First-principles data

At the mTASK level, ZrOTe (P4/nmm) shows a directionally averaged hole effective mass (harmonic mean) of 0.421 m0.

At the r²SCAN+rVV10 level, a sheet of CdSnSCl2 (Cmcm) (2 layers) shows a directionally averaged hole effective mass (harmonic mean) of 2.553 m0.

According to PBEsol, Bi<sub>2</sub>Cs<sub>2</sub>O<sub>5</sub> (P1) (remark: doubtful) has a directionally averaged hole effective mass (harmonic mean) of 1.496 m0.

At the PBEsol level, LiNaK<sub>2</sub>Te<sub>2</sub> (P-4m2) (remark: doubtful) shows a directionally averaged hole effective mass (harmonic mean) of 0.652 m0.

At the PBEsol level, In<sub>4</sub>Ag<sub>4</sub>Se<sub>3</sub>S<sub>5</sub> (P1) (remark: doubtful: the gap is so narrow that the bands may be inverted) shows a directionally averaged hole effective mass (harmonic mean) of 0.133 m0.

According to WC, Mn<sub>2</sub>RbCsBr<sub>6</sub> (P-6m2) (remark: not the ground state; doubtful) has a directionally averaged hole effective mass (harmonic mean) of 1.025 m0.

At the optB86b-vdW level, ZnCaAsCl (R-3m) shows a directionally averaged hole effective mass (harmonic mean) of 0.302 m0.

According to r²SCAN+SOC, W<sub>2</sub>S<sub>3</sub>Te (C2/m) has a directionally averaged hole effective mass (harmonic mean) of 0.769 m0.